Calculated properties

PBEsol predicts that Pd$_{8}$AuSn$_{6}$ (space group R$\bar{3}$) has a lowest optical phonon at the zone centre (negative if imaginary) of 16.48 cm⁻¹.